Computed values

Within DFT (r2SCAN), C36 ScFe2 in P6_3/mmc, no. 194 is found to have a pressure coefficient of the highest-frequency mode of 5.8 cm-1/GPa, a Gruneisen parameter of the highest phonon mode of 2.16, a lowest mode Grüneisen constant from 50 cm-1 upwards of 0.67 and a B of 114 GPa.